Ir(111) with a quarter monolayer of O adsorbed at fcc hollows in a (2×2) pattern, surface Ir atom (bonded to 9 Ir, and to O of the adsorbate; 1.2 Å below the adsorbate-free surface's top heavy atom) beside intact adsorbed HCOOH, coverage 0.98 per nm² | r2SCAN+rVV10 | minimum Ir–Ir bond length 2.71 Å | maximum Ir–Ir bond length 2.74 Å | d(Ir–O_ads) 2.14 Å